First-principles data

compound & space group & theory & result & experimental value \\
\hline
bismuth iridium oxide (BiIrO$_{4}$) & P2$_{1}$/c, #14 & r2SCAN & density 10.20 g/cm³; energy above competing phases 28 meV/atom; cohesive energy 4.48 eV/atom; states at Fermi level 0.44 per eV per atom & - \\
Sr$_{2}$CuGa$_{7}$ intermetallic & P4mm, #99 & r2SCAN & density 5.96 g/cm³; energy above competing phases 2 meV/atom; cohesive energy 3.19 eV/atom; states at Fermi level 0.33 per eV per atom & - \\
ScKP$_{4}$O$_{12}$ & C2/c, #15 & r2SCAN+rVV10 & density 3.10 g/cm³; energy above competing phases 20 meV/atom; cohesive energy 5.61 eV/atom & - \\
titanium indium oxide (Ti$_{3}$InO) & Cmcm, #63 & r2SCAN & density 6.12 g/cm³; energy above competing phases 27 meV/atom; cohesive energy 5.12 eV/atom; states at Fermi level 0.49 per eV per atom & - \\
praseodymium bismuth telluride (Pr$_{3}$BiTe$_{2}$) & Cmmm, #65 & r2SCAN+rVV10 & density 7.37 g/cm³; energy above competing phases 0 meV/atom; states at Fermi level 0.45 per eV per atom & - \\
Mn$_{2}$Fe$_{3}$Al$_{4}$ intermetallic & I4/mmm, #139 & r2SCAN & density 5.48 g/cm³; energy above competing phases 55 meV/atom; cohesive energy 4.09 eV/atom; states at Fermi level 0.55 per eV per atom & - \\
calcium platinum silicide (CaPt$_{5}$Si$_{2}$) & Immm, #71 & r2SCAN & density 13.44 g/cm³; energy above competing phases 49 meV/atom; cohesive energy 5.85 eV/atom; states at Fermi level 0.31 per eV per atom & - \\
BiScSe2 & R-3m & r2SCAN+rVV10 & density 6.29 g/cm³; energy above competing phases 96 meV/atom; cohesive energy 4.27 eV/atom; states at Fermi level 0.15 per eV per atom & - \\
Lu$_{2}$Ge$_{2}$O$_{7}$ & C2/m, #12 & r2SCAN & density 6.76 g/cm³; energy above competing phases 28 meV/atom; cohesive energy 6.11 eV/atom & - \\
InSbTe3 & Cmc21 & r2SCAN+rVV10 & density 5.84 g/cm³; energy above competing phases 24 meV/atom; cohesive energy 2.82 eV/atom & - \\
ScHf$_{3}$ intermetallic & P6$_{3}$/mmc, #194 & r2SCAN & density 10.65 g/cm³; energy above competing phases 11 meV/atom; cohesive energy 5.77 eV/atom; states at Fermi level 0.62 per eV per atom & - \\
AlCdSbS & Pca2$_{1}$, #29 & r2SCAN & density 4.50 g/cm³; energy above competing phases 30 meV/atom; cohesive energy 3.11 eV/atom & - \\
Pt3Se4 & R-3m & optB86b-vdW & density 10.65 g/cm³; energy above competing phases 11 meV/atom; states at Fermi level 0.34 per eV per atom & - \\
LuYO$_{4}$ & Cm, #8 & r2SCAN & density 7.26 g/cm³; energy above competing phases 17 meV/atom; cohesive energy 6.51 eV/atom & - \\
Zn2SiSe4 & I-4 & r2SCAN+rVV10 & density 4.93 g/cm³; energy above competing phases 13 meV/atom; cohesive energy 3.39 eV/atom & - \\
PdAg$_{7}$ intermetallic & Fm$\bar{3}$m, #225 & r2SCAN & density 10.57 g/cm³; energy above competing phases 0 meV/atom; cohesive energy 3.06 eV/atom; states at Fermi level 0.22 per eV per atom & - \\
KLiHgTe2 & I-4m2 & r2SCAN+rVV10 & density 5.48 g/cm³; energy above competing phases -17 meV/atom; cohesive energy 2.51 eV/atom & - \\
cesium palladium arsenide (Cs$_{2}$PdAs$_{2}$) & Cmcm, #63 & r2SCAN+rVV10 & density 5.23 g/cm³; energy above competing phases -73 meV/atom; cohesive energy 3.08 eV/atom & - \\
YGa & Cmcm & r2SCAN & density 5.51 g/cm³; energy above competing phases -35 meV/atom; cohesive energy 4.25 eV/atom; states at Fermi level 0.53 per eV per atom & - \\
LaAuO & P4/nmm & r2SCAN & density 9.42 g/cm³; energy above competing phases -14 meV/atom; cohesive energy 5.80 eV/atom & - \\
Ir2BrCl5 & Cm & r2SCAN & density 5.50 g/cm³; energy above competing phases 3 meV/atom; cohesive energy 3.43 eV/atom & - \\
BiLaCaSrO$_{6}$ & P2$_{1}$, #4 & r2SCAN+rVV10 & density 6.44 g/cm³; energy above competing phases -27 meV/atom; cohesive energy 5.52 eV/atom & - \\
hafnium tin nitride (Hf$_{3}$SnN) & Cmcm, #63 & PBEsol & density 12.85 g/cm³; energy above competing phases -10 meV/atom; states at Fermi level 0.51 per eV per atom & - \\
Lu$_{3}$SeS$_{2}$ & P$\bar{3}$m1, #164 & r2SCAN & density 9.16 g/cm³; energy above competing phases 17 meV/atom; cohesive energy 5.54 eV/atom; states at Fermi level 0.44 per eV per atom & - \\
La$_{3}$Hg$_{13}$ intermetallic & Amm2, #38 & PBEsol & density 12.70 g/cm³; energy above competing phases 21 meV/atom; states at Fermi level 0.54 per eV per atom & - \\
Pm$_{3}$Er intermetallic & P6$_{3}$/mmc, #194 & r2SCAN & density 7.26 g/cm³; states at Fermi level 1.22 per eV per atom & - \\
rhodium indium lead sulfide (Rh$_{3}$InPbS$_{2}$) & R$\bar{3}$m, #166 & r2SCAN+rVV10 & density 9.07 g/cm³; energy above competing phases -31 meV/atom; cohesive energy 4.74 eV/atom; states at Fermi level 0.03 per eV per atom & - \\
lanthanum zinc telluride (La$_{5}$ZnTe$_{4}$) & I4/m, #87 & r2SCAN+rVV10 & density 6.36 g/cm³; energy above competing phases 11 meV/atom; cohesive energy 4.81 eV/atom; states at Fermi level 0.49 per eV per atom & - \\
manganese chromium fluoride (MnCrF$_{5}$) & C2/c, #15 & r2SCAN+U & density 3.71 g/cm³; energy above competing phases 15 meV/atom & MnCrF5 (orthorhombic): density = 3.73 g/cm³ (X-ray density) \\
cadmium beryllium selenide (Cd$_{4}$BeSe$_{5}$) & I$\bar{4}$, #82 & r2SCAN+rVV10 & density 5.53 g/cm³; energy above competing phases 15 meV/atom; cohesive energy 3.02 eV/atom & - \\
strontium lanthanum oxide (Sr$_{2}$La$_{2}$O$_{5}$) & Cmcm, #63 & r2SCAN & density 5.62 g/cm³; cohesive energy 6.16 eV/atom & - \\
CuLaTeS & P2$_{1}$/c, #14 & r2SCAN+rVV10 & density 6.44 g/cm³; energy above competing phases -27 meV/atom; cohesive energy 5.00 eV/atom & - \\